r2SCAN+U predicts that nickel niobium oxide (Ni2NbO5) (Pbcn, orthorhombic) has a theoretical density of 5.68 g/cm^3 and a formation energy ΔE_cp relative to the most competing phases of 21 meV atom⁻¹.
DFT (r2SCAN) gives ZrMnGeN3 (P1, triclinic) a theoretical density of 6.00 g/cm^3, a formation energy ΔE_cp relative to the most competing phases of 96 meV atom⁻¹, a cohesive energy E_c of 5.38 eV atom⁻¹ and a density of states at the Fermi level of 0.14 per eV per atom.
r2SCAN+rVV10 gives AsF3 (Ama2, orthorhombic) a theoretical density of 3.58 g/cm^3 and a cohesive energy E_c of 3.72 eV atom⁻¹.
r2SCAN+rVV10 predicts that Sb14B19N19Te14S7 (P3) has a theoretical density of 4.82 g/cm^3, a formation energy ΔE_cp relative to the most competing phases of 14 meV atom⁻¹ and a cohesive energy E_c of 5.01 eV atom⁻¹.
DFT (r2SCAN) gives indium germanide (InGe) (P-1, triclinic) a theoretical density of 6.12 g/cm^3, a cohesive energy E_c of 3.12 eV atom⁻¹ and a density of states at the Fermi level of 0.20 per eV per atom.
r2SCAN+rVV10 gives NiSc2Se5 (P-6m2) a theoretical density of 5.06 g/cm^3, a formation energy ΔE_cp relative to the most competing phases of 143 meV atom⁻¹, a cohesive energy E_c of 4.58 eV atom⁻¹ and a density of states at the Fermi level of 0.25 per eV per atom.
DFT (r2SCAN) gives nickel carbide (Ni2C) (R-3m, rhombohedral) a theoretical density of 6.91 g/cm^3, a formation energy ΔE_cp relative to the most competing phases of 55 meV atom⁻¹, a cohesive energy E_c of 5.58 eV atom⁻¹ and a density of states at the Fermi level of 0.74 per eV per atom.
r2SCAN+rVV10 predicts that magnesium beryllium sulfide (MgBeS2) (Pnma, orthorhombic) has a theoretical density of 2.38 g/cm^3, a formation energy ΔE_cp relative to the most competing phases of 128 meV atom⁻¹ and a cohesive energy E_c of 4.30 eV atom⁻¹.
DFT (r2SCAN) predicts that niobium molybdenum antimonide (Nb11MoSb4) (P-4m2, tetragonal) has a theoretical density of 9.15 g/cm^3, a formation energy ΔE_cp relative to the most competing phases of -2 meV atom⁻¹, a cohesive energy E_c of 5.76 eV atom⁻¹ and a density of states at the Fermi level of 0.28 per eV per atom.
r2SCAN+rVV10 predicts that copper vanadium sulfide (Cu2VS2) (P1, triclinic) has a theoretical density of 5.27 g/cm^3, a formation energy ΔE_cp relative to the most competing phases of 114 meV atom⁻¹, a cohesive energy E_c of 4.50 eV atom⁻¹ and a density of states at the Fermi level of 0.30 per eV per atom.
DFT (r2SCAN) predicts that gallium boride (Ga2B) (C2/m, monoclinic) has a theoretical density of 5.23 g/cm^3, a formation energy ΔE_cp relative to the most competing phases of 88 meV atom⁻¹, a cohesive energy E_c of 3.87 eV atom⁻¹ and a density of states at the Fermi level of 0.20 per eV per atom.
r2SCAN+rVV10 predicts that AuZn2SbO6 (C2/m, monoclinic) has a theoretical density of 6.82 g/cm^3, a formation energy ΔE_cp relative to the most competing phases of 131 meV atom⁻¹ and a cohesive energy E_c of 3.89 eV atom⁻¹.
r2SCAN-L predicts that potassium palladium germanide (K2Pd3Ge) (R-3m, rhombohedral) has a theoretical density of 6.45 g/cm^3 and a density of states at the Fermi level of 0.44 per eV per atom.
r2SCAN+rVV10 predicts that Ir2InCo2NaS8 (P-1, triclinic) has a theoretical density of 5.80 g/cm^3 and a cohesive energy E_c of 4.36 eV atom⁻¹.
DFT (r2SCAN) predicts that calcium copper sulfide (Ca5Cu4S7) (P-3m1, trigonal) has a theoretical density of 3.66 g/cm^3, a formation energy ΔE_cp relative to the most competing phases of 14 meV atom⁻¹ and a cohesive energy E_c of 4.52 eV atom⁻¹.
DFT (r2SCAN) predicts that magnesium nickel arsenide (MgNiAs) (Pnma, orthorhombic) has a theoretical density of 5.85 g/cm^3, a formation energy ΔE_cp relative to the most competing phases of 27 meV atom⁻¹, a cohesive energy E_c of 3.58 eV atom⁻¹ and a density of states at the Fermi level of 0.46 per eV per atom.